Computed values

Within PET-OMat-S (machine-learned potential), Sc2RhZn3 [R-3m] is found to have a bulk modulus K of 103 GPa.

BaSr2Zn [P4/mmm] was studied in HSE06, where its bulk modulus K equals 14 GPa.

Within LDA, Na2CaCl4 [Cmmm] is found to have a bulk modulus K of 23 GPa.

RbLiCdSe2 [I-4m2] was studied in PET-MAD-S 1.6+D3(BJ) (machine-learned potential), where its bulk modulus K equals 25 GPa.